LDA (VWN) run on NbSnS4 (P2/m) (remark: doubtful: it includes the strain energy of another functional's geometry) finished: ΔE_mix vs. P-3m1 SnS2 and P-3m1 NbS2 = 79.86 meV/atom
r²SCAN+SOC run on SrScAu2Ga2 (P-3m1, #164) finished: theoretical energy gap = 0.00 eV